compound & case & functional & remark & result \\
\hline
outward diffusion of B at the Nb(110) surface & 1.6 B atoms/nm², from its most stable site up to 2.15 Å deep to that on the surface & RPBE + harmonic transition-state theory on rescaled rev-vdW-DF2 geometries and vibrations & not checked against measurements & log10 of the rate constant in s⁻¹ (200 °C) 3.4; log10 of the rate constant in s⁻¹ (300 °C) 5.1; log10 of the rate constant in s⁻¹ (400 °C) 6.3 \\
F⁻-induced Si–N bond scission in SiF$_3$-N(SiH$_3$)$_2$ (a cluster representing silicon nitride) in water & 1 M etchant, 2 more waters treated explicitly, associative channel & ωB97M-V/SMD//B3LYP-D4 & this method missed its lab check; no saddle was found, so a constrained structure stands in for it & Gibbs energy of the first transition state relative to the separated reactants (Si-F forms, 25 °C) 30.7 kJ/mol \\
Al$_3$O$_3$N glass & reaction Al-O + NH3 → Al-NH2 + H-O of one molecule with one Al-O bond, at one 1.78 Å bond picked for a low transition state and for a low product, with the attacked Al bonded to 4 O and 1 N, and the leaving O to 3 Al at angles of 131° and 134° to the bond & transition-state theory on r²SCAN+rVV10 & not checked against measurements; a learned potential made the glass; other bonds change too; may be several orders of magnitude too high; the search is unsure in glasses with a metal; includes the molecule's move from another atom, where it may react more easily; the attacked bond doesn't fully break; no tunnelling or back reaction & log10 of the rate constant in s⁻¹ (once the molecule is beside the bond, 25 °C) 2.9 \\
rhombohedral perovskite LaAlO$_3$ & Pd$_{\mathrm{La}}$ & DD-RSH-CAM & - & zero phonon line (electron capture at charge -1) 3.32 eV; relaxation energy (electron capture at charge -1) 1.54 eV; mean phonon energy (electron capture at charge -1) 61 meV; classical barrier to nonradiative capture (electron capture at charge -1) 0.51 eV; emission peak if radiative (electron capture at charge -1) 1.78 eV; emission width at 300 K (electron capture at charge -1) 0.79 eV \\
near-interface N_O plus F in an a-HfO$_2$/a-In$_2$O$_3$ stack & 2.3 Å from interface 1 on the amorphous In$_2$O$_3$ side & r2SCAN & one site in one model; includes a wider rearrangement of the stack; its depth differs with its charge; an unsure charge correction; not checked against measurements & binding energy (positive if bound) relative to a free F atom (charge +6 before and after) 4.67 eV \\
cation-codoped polar orthorhombic HfO$_2$ containing Ca (3.12% of cation sites) and Ta (6.25% of cation sites) & fully relaxed, single Hf$_{29}$Ta$_2$CaO$_{64}$ SQS & HSE06 on r²SCAN+rVV10 geometries & not checked against measurements & computed band gap (counting any defect levels) 5.33 eV \\
monoclinic HfO$_2$ & Sc$_{\mathrm{Hf}}$–Al$_{\mathrm{Hf}}$ complex, charge -1, spin 1/2, about C1 symmetry, nucleus: Al with 6 O at 1.84 to 2.18 Å, part of the defect, 1.87 Å from the atom with the most spin & HSE06 & this charge is never the stable one; the isotropic part lacks core polarization & isotropic ²⁷Al hyperfine coupling a -15.9 MHz; axial ²⁷Al hyperfine coupling b (A∥ = a + 2b) 0.94 MHz \\
rutile (TiO$_2$) & Zn$_{\mathrm{Ti}}$, charge -1, spin 1/2, about Cs symmetry, nucleus: Ti with 6 O at 1.92 to 2.03 Å, 4.52 Å from the atom with the most spin, mean of 2 alike & r²SCAN on HSE06 geometries & this charge is never the stable one & quadrupole coupling eQVzz/h of ⁴⁷Ti -18.0 MHz; net spin on the atom (in its Voronoi cell) 0.000 electrons \\
(111) surface of TiN with a full NH overlayer where the next nitrogen layer would lie & surface N atom (bonded to 3 Ti, and to Ti of the adsorbate; 0.1 Å above the adsorbate-free surface's top heavy atom) beside the adsorbed product of the step N-H* + TiF4 → N-TiF3* + HF, coverage 1.08 × 10¹⁴ cm⁻² & r²SCAN on r²SCAN+rVV10 geometries & an idealized termination; the product may have lower forms & Bader charge of N (ground state) -1.53 e; Bader charge of N (with the core hole, counting its charge) -1.32 e \\
the reaction SiH2I2* → SiHI2* + H* on Si-terminated IrSi(011) (axes b < a < c) precovered with 5.1 F per nm² & 1.57 nm² cell & rev-vdW-DF2 & this method missed its lab check on clean surfaces' barriers; any barrier to entering the layer is left out; the saddle is mainly another motion than the bond's breaking & energy of the transition state relative to the gas-phase reactant -0.80 eV \\
bare Pt(111) & Ti atom (in Cl2Ti; bonded to 2 Cl, and to 4 Pt of the surface) of the adsorbed product of the step TiCl3* → TiCl2* + Cl* (earlier: TiCl4 dissociates at its bond to Cl), coverage 0.94 per nm² & r²SCAN+rVV10 & the program warned about the relaxation's electronic state; the product may have lower forms & bond length Ti-Cl 2.22 Å; shortest bond length Ti-Pt (to the surface) 2.39 Å; longest bond length Ti-Pt (to the surface) 3.10 Å; height above the adsorbate-free surface's top heavy atom 2.0 Å \\
pristine copper (111) substrate & surface Cu atom (bonded to 9 Cu, and to O of the adsorbate; 0.1 Å above the adsorbate-free surface's top heavy atom; one of 3 alike) beside intact adsorbed Ti(OiPr)4, coverage 0.67 × 10¹⁴ cm⁻² & r²SCAN+rVV10 & - & shortest bond length Cu-Cu 2.53 Å; longest bond length Cu-Cu 2.57 Å; bond length Cu-O (to the adsorbate) 2.22 Å \\